Simulation summary

r2SCAN meta-GGA predicts that cubic perovskite BaNbO3 (space group Pm-3m) has a density of states within about 0.2 eV of the Fermi level of 0.250 states/eV per atom, a shear modulus (Hill average) of 97.43 GPa, a Young's modulus (Hill average) of 248.7 GPa, an elastic constant C11 of 341.1 GPa, an elastic constant C12 of 107.4 GPa and an elastic constant C44 of 86.26 GPa. MACE-MPA-0 (machine-learned potential) gives ordered Hf0.5Zr0.5O2 (space group P-4m2) (+3% biaxial strain in the (100) plane) an energy relative to the unstrained cell of 13.09 meV/atom and a mean in-plane stress, positive in tension of 5.516 GPa. PBE+D3 gives GeSi2N4 (space group Pm) (-3% biaxial strain in the (100) plane, other dimensions held) a mean electron effective mass of 0.64 m_e. optB88-vdW gives NbTa5 (space group Pmmm) (on the lattice of Zr5Nb) a calculated band gap of 0.0 eV. r2SCAN+rVV10 predicts that Ge3V (space group Pm-3n) has a density of states within about 0.2 eV of the Fermi level of 0.508 states/eV per atom, a spin polarisation near the Fermi level of -8.25 % and a largest spin moment on one atom of 1.851 μB. DFT-LDA predicts that SbScSeTe2 (space group R3m) has a volume of 28 Å³/atom. rev-vdW-DF2 predicts that CHfPbSn (space group P3m1) has a density of states within about 0.4 eV of the Fermi level of 0.408 states/eV per atom. DFT (PBE) predicts that GeSi5N8 (space group Pm) (+1% uniaxial strain along [100]) has a lattice constant a of 7.794 Å, a lattice constant b of 2.952 Å, a lattice constant c of 7.737 Å, a density of 3.507 g/cm³, a mean distance to the nearest neighbour of 1.752 Å and a shortest distance from N to its first shell of neighbours of 1.725 Å. GW (G₀W₀@PBEsol) gives AsBrMg2 (space group R3m) (at 6 GPa) a calculated smallest direct gap of 0.978 eV. In experiments on unstrained MnGaGe (Cu2Sb type, P4/nmm), the saturation moment per atom is 0.553 μB. DFT (PBE) gives MnGaGe (space group P4/nmm) (-0.5% biaxial strain in the (100) plane) a net magnetic moment of 0.6 μB/atom. r2SCAN+D3(BJ)-ATM predicts that Ga3Pd7 (space group C2/m) (-2% biaxial strain in the (001) plane) has a density of states within about 0.2 eV of the Fermi level of 0.262 states/eV per atom. PET-MAD-S 1.6 (machine-learned potential) gives NaLiGa2Te4 (space group P-42c) a transverse speed of sound in a polycrystal of 1.513 km/s and an elastic Debye temperature of 159.5 K.